First-principles data

With DFT-LDA, we obtain for the antipolar Pbca phase of Hf0.5Zr0.5O2 with Al substituted on 6.25% of the cation sites and 1.56% of the O sites vacant for charge compensation (epitaxially strained to the (111) plane of the polar phase at +3% biaxial strain, in its own lowest-energy orientation, single Hf15Zr15Al2O63 SQS) (remark: not checked against measurements) a shortest edge of the pseudocubic cell of 5.022 Å, a middle edge of the pseudocubic cell of 5.062 Å and a longest edge of the pseudocubic cell of 5.222 Å.
With CCSD(T)//PBE0-D3(BJ), we obtain for the gas-phase reaction In(NEt2)3 → InH(NEt2)2 + EtN=CHMe (remark: not checked against measurements) an activation enthalpy at 298 K (one step) of 145.5 kJ/mol.
With r2SCAN+rVV10, we obtain for the band of the rock of SiH2 bonded to two Si (the higher in wavenumber of 2 such; one mode per cell) at the reacting site before the step H* + H* → H2(g) (with one atom from each of two neighbouring top atoms that aren't dimerised (SiH-H and SiH-H); each site atom also has an outer H) on H/Si(001)-(2×1) (2.4 nm² per periodic cell) (remark: less sure, as it couples to atoms that were held) a harmonic wavenumber of 428 cm-1 and a harmonic wavenumber with D in place of H of 321 cm-1.
Calculations on the Ge-vacancy defect in suspended monolayer GeSe with the puckered, black-phosphorus-like structure with dielectric-dependent range-separated hybrid r2SCAN (remark: a charge is only barely stable) yield a most stable charge with Fermi level in mid gap of 0.00 e, a highest stable charge of 2 e and a lowest stable charge of -2 e.
With GGA-PBEsol, we obtain for the rutile phase of TiO2 (single-domain (001) film, -3% epitaxial strain, P42/mnm phase, parent rutile axes a ≤ b, T = 0 K, fixed strain) (remark: the same calculation in r2SCAN+rVV10 missed its lab check; undoped rutile TiO2 comes out much too soft) a permittivity between fields of ±1 MV/cm (normal to the film) of 290, a polarization induced by 1 MV/cm (normal to the film) of 25.58 μC/cm² and an energy density stored at 1 MV/cm (normal to the film) of 11.35 J/cm³.
Calculations on the reaction Ru(Me-amd)(CO)* → Ru(CO)* + Me-amd* on Ru(0001) (Me-amd: N,N'-dimethylacetamidinate) with harmonic transition-state theory on r2SCAN+rVV10//rev-vdW-DF2 (remark: the same calculation in rev-vdW-DF2 missed its lab check on barriers) yield a log10 of the forward rate constant in s⁻¹ (200 °C) of 7.9, a log10 of the forward rate constant in s⁻¹ (300 °C) of 8.8, a log10 of the forward rate constant in s⁻¹ (400 °C) of 9.4 and a log10 of the backward rate constant in s⁻¹ (300 °C, per site at unit coverages) of 10.2.
Calculations on a Zn atom (bonded to 5 O; 2.26 Å from the defect) at interstitial H (charge -1; as a hydroxyl; nearest metals Zn at 2.3 Å, In at 2.5 Å, Ga at 2.6 Å, In at 2.8 Å and In at 3.4 Å) in a-InGaZnO (In:Ga:Zn = 3:2:1) with LAK on r2SCAN geometries (remark: such values missed their lab check; a learned potential made the glass; it may ionize in a larger cell; metals trap two of the electrons, and in HSE06 such forms are almost never as stable as charge +1) yield a quadrupole coupling C_Q of ⁶⁷Zn of -15.8 MHz.
Calculations on a full inhibitor layer of trimethoxy(phenyl)silane (bound by SiPh(OMe)3 → SiC8H11O2* + CH3O*) on pristine (100) surface of TiN (grafting density 1.1 molecules/nm², 1.78 nm² simulation cell) with r2SCAN+rVV10 (remark: the full layer's count is a toss-up) yield a mean length of the Si-N bonds to the surface of 1.69 Å, a mean length of the O-Ti bonds to the surface of 2.29 Å, a mean Bader charge of a molecule's largest adsorbed fragment of 0.68 e and a change in the cell's dipole moment from the uninhibited surface (positive if its positive end points outward) of 0.53 e Å.
Calculations on a free-standing 1.72 nm diameter [001] nanowire of CuAl2 (space group I4/mcm) (78 atoms per repeat, as Al52Cu26) with r²SCAN yield a share of the bulk's bonds lost in the ideal cut (bonds of up to 3.06 Å) of 13 % and a share of undercoordinated atoms in the ideal cut of 41 %.
With PBEsol ΔSCF on HSE06 geometries, we obtain for an N atom (bonded to 1 H at 1.02 Å and 3 Si at 1.82 to 1.88 Å; 5.2 Å into the amorphous Si3N4 from the interface) in a stack of Si3N4 on (111) silicon (remark: atoms' shifts narrowly missed their lab check; one small model of the interface) a core-level N 1s binding-energy shift (relative to the mean line inside the amorphous Si3N4) of 1.91 eV, an initial-state part of the N 1s shift (relative to the mean line inside the amorphous Si3N4) of 1.81 eV and a final-state (screening) part of the N 1s shift (relative to the mean line inside the amorphous Si3N4) of 0.10 eV.
With HSE06 (relaxed in HSE06), we obtain for low-density amorphous InGaZnO4 (mass density 5.24 g/cm³) containing an H_i defect (168-atom supercell, sample 1, EF at the CBM, referenced to ½H2) (remark: a learned potential made the glass; not checked against measurements) a formation energy at the most stable site (charge +1) of -0.69 eV, a formation energy at the most stable site (charge -1, counting only the hydride at -1) of -0.06 eV and a formation energy at the most stable site (charge -1, as a hydroxyl beside two trapped electrons) of -0.98 eV.
With PW6B95-D3(BJ)//ωB97X-D3(BJ), we obtain for the exit-channel complex of the gas-phase NbF5 + AlH3 → NbHF4 + AlH2F ligand exchange (total electron spin 0) (remark: not checked against measurements) an enthalpy at 298 K relative to the separated reactants of -149.6 kJ/mol.
Calculations on the reaction AsO2I(g) + e⁻ → I⁺(g) + AsO2⁻(g) + e⁻ with ωB97M-V//ωB97X-D3(BJ) (remark: not checked against measurements) yield a thermochemical threshold energy at 0 K of 8.17 eV.
Calculations on the asymmetric 44.4° grain boundary (1 -11 5)/(-1 -1 1) (Σ21) in fcc Ir with r²SCAN yield a radius of the largest interstitial hole, to the nearest nucleus of 2.21 Å.
Calculations on NF3 adsorbed on amorphous SiO2 with 4.1 Si-CH3 per nm² (coverage 0.69 per nm², reacted: split into CH3NF2 (with CH3 from the surface, unbound) and F (on Si), 1 F-N bond opened) with RPBE-D3//r2SCAN+rVV10 (remark: not checked against measurements; one small patch, and a learned potential made the glass; other products may be lower) yield a reactive adsorption energy from the gas (negative if exothermic) of -3.11 eV.
Calculations on Y-doped wurtzite GaN with Y on 8.33% of cation sites ((0001) growth plane, 0% biaxial strain, disorder represented by a single quasi-random Ga44Y4N48 supercell) with GGA-PBEsol (remark: not checked against measurements) yield an electromechanical coupling kt² of 3.4 %.
With DD-RSH-CAM, we obtain for a P_In center in bixbyite In2O3 (space group Ia-3) (Wyckoff position 24d, coordinated by 6 O at an average distance of 2.19 Å) (remark: a further charge may be stable) a highest stable charge of 2 e and a lowest stable charge of 0.00 e.
Calculations on the etch step *AlCl + *O + HF(g) + H2O(g) → *AlCl-F + *O-H + H2O(g) (HF splitting its H-F bond over AlCl and O, with H2O as the proton's relay) on chlorinated α-Al2O3(0001), with 5.1 terminal Cl and 5.1 bridging OH per nm² (1.37 nm² cell) with HSE06-D3(BJ)//r2SCAN+rVV10 yield a calculated gap of the thin slab with its surface states (before the step) of 6.88 eV, a highest occupied level of the slab (before the step, relative to vacuum) of -9.46 eV, a lowest unoccupied level of the slab (before the step, relative to vacuum) of -2.58 eV, a calculated gap of the thin slab with its surface states (after the step, with any gaseous product gone) of 6.72 eV, a highest occupied level of the slab (after the step, with any gaseous product gone, relative to vacuum) of -9.39 eV and a lowest unoccupied level of the slab (after the step, with any gaseous product gone, relative to vacuum) of -2.67 eV.
With B2GP-PLYP-D3(BJ)//ωB97X-D3(BJ), we obtain for the gas-phase dissociative ionization e⁻ + SnMe3(NSi2H6) → SnMe3 + NSi2H6⁺ (rearranged) + 2 e⁻ (remark: not checked against measurements) a thermochemical threshold energy at 0 K of 9.58 eV.
Calculations on F atom transfer from adsorbed SiF4 to the Si-terminated C54-TiSi2(111) surface, leaving SiF3* with rev-vdW-DF2 (remark: not checked against measurements) yield a reaction energy (each species adsorbed separately) of -0.14 eV.
With r2SCAN+rVV10, we obtain for a Cl atom (bonded to Al, and to Si of the surface; one of 2 alike) of intact adsorbed AlCl3 on bare β-Si3N4(0001) (coverage 0.67 per nm²) (remark: the surface is metastable, as it has a lower form; at best metastable, as a reacted form is lower) a bond length Cl-Al of 2.36 Å, a bond length Cl-Si (to the surface) of 2.17 Å and a height above the adsorbate-free surface's top heavy atom of 1.7 Å.
Calculations on the aqueous cleavage of the Si-H bond of SiH(SiH3)2-H (a cluster model of silicon) by HO2⁻ (keeping its O-O bond) (3 further explicit waters, etchant at 1 mol/L, associative path) with LC-ωPBE-D3(BJ)/SMD//B3LYP-D4 (remark: this method missed its lab check; the change with temperature is unreliable) yield a log10 of the Eyring rate per bond in s⁻¹ (80 °C, 1 mol/L of etchant) of -0.2.
With HSE06-D3//r2SCAN+rVV10, we obtain for H2 adsorbed on a freestanding MoS2 monolayer with one S vacancy per 16 top-layer S sites (intact molecule, surface coverage 0.72 nm^-2) (remark: not checked against measurements; at best metastable, as a reacted form is lower in r2SCAN+rVV10) an adsorption energy (negative if bound) of -0.07 eV.
With r2SCAN with half a core hole, we obtain for an O atom (neighbours Ga at 1.83 Å (which has 4 O), Ga at 1.92 Å (5 O), Ga at 1.93 Å (4 O)) in amorphous Ga2O3 (quenched sample no. 2, free of defects, convolved with a 1 eV broadening function, energies calibrated on the observed peak of ZnO) (remark: such values missed their lab check; a learned potential made the glass) an onset of the O K-edge absorption (where the cross-section reaches 0.25 Mb) of 532.92 eV, a centroid of the O K-edge absorption (over 528 to 548 eV) of 539.57 eV, a peak energy of the O K-edge absorption (1st of 4 peaks) of 534.5 eV, a peak energy of the O K-edge absorption (2nd of 4 peaks) of 536.7 eV, a peak energy of the O K-edge absorption (3rd of 4 peaks) of 538.7 eV and a peak energy of the O K-edge absorption (4th of 4 peaks) of 546.3 eV.
Calculations on O bound to the Ni vacancy in Ni3Al (space group Pm-3m) with r²SCAN (remark: not checked against measurements; run without spin, though r2SCAN would give the crystal moments) yield a log10 of the vacancies per host atom needed to trap half of the O (100 °C) of -17.5, a log10 of the vacancies per host atom needed to trap half of the O (400 °C) of -10.0 and a log10 of the vacancies per host atom needed to trap half of the O (800 °C) of -6.5.
With r2SCAN on PBEsol geometries, we obtain for substitutional Ge (Mo site) at the 1/2⟨111⟩ dislocation of edge character in Mo (space group Im-3m) (slip vector 1/2⟨111⟩ on (110), line sense along ⟨112⟩, one defect per 7.7 Å of dislocation length) (remark: this method missed its lab check in other metals) a binding energy to the dislocation (positive if they attract) of 0.98 eV.
Calculations on fluorine adatom on the clean Cu2O (111) surface (adsorbate density 0.81 nm^-2) with RPBE-D3//r2SCAN+rVV10 (remark: not checked against measurements; the gap nearly closes, so it's sensitive to the cell and method; distant slab atoms move, so it may depend on the cell's size; the surface is metastable, as it has a lower form) yield an adsorption energy (negative if bound) of -3.70 eV and an adsorption energy (against half a free F2 molecule) of -2.73 eV.
Calculations on a single iridium adatom on the iridium/silicon-terminated (010) face of MnP-structured IrSi (ideal bulk-truncated surface) with r²SCAN (remark: not checked against measurements; the perfect crystal would probably distort at 0 K; may include the magnetism of the slab's underside; uses lower magnetic states in which it wasn't relaxed; this ideal face wouldn't be stable in equilibrium; the crystal distorts easily, so it may depend on the cell; may not be converged with the cell's size) yield an effective formation energy (against the bulk, stoichiometric crystal at 300 °C) of -0.01 eV.
Calculations on gaseous SiH(CH2)(CH3)2 with ωB97M-V//ωB97X-D3(BJ) yield a ground-state spin multiplicity of 2.
Calculations on Li migration by the vacancy mechanism in TaC (space group Fm-3m) (on Ta's site, paired with a vacancy of Ta) with r²SCAN (remark: not checked against measurements; the lowest pair isn't fully relaxed; activation energies built on it missed their lab check) yield a migration barrier (in all three dimensions) of 4.67 eV and a top of the highest hop in which the guest moves (above the lowest guest-vacancy pair) of 2.07 eV.
With r2SCAN-D4//ωB97X-D3(BJ), we obtain for the gas-phase reaction RuO4 + cyclo[NHSiH2NHSiH2] → RuO3(cyclo[NSiH2NHSiH2])(OH) (second reactant: a molecular model of a silazane ring of two Si; surface modeled: silicon nitride) (remark: not checked against measurements; a structure keeps a stray imaginary mode; spin-contaminated) an activation enthalpy at 298 K (from separated reactants, singlet path) of 110.9 kJ/mol.
Calculations on Ni(CO)4 adsorbed on Al/Ni-terminated NiAl(110) with detailed balance with unit sticking on r2SCAN+rVV10//rev-vdW-DF2 (remark: the same calculation in rev-vdW-DF2 missed its lab check on binding energies) yield a log10 of the desorption rate constant in s⁻¹ (200 °C) of 9.1, a log10 of the desorption rate constant in s⁻¹ (300 °C) of 10.4 and a log10 of the desorption rate constant in s⁻¹ (400 °C) of 11.3.